Q: What does DFT-PBE give for GdIr<sub>4</sub>Sn<sub>2</sub> (space group I4/mcm, No. 140)?
A: The magnetic moment is 1.0 μB/atom.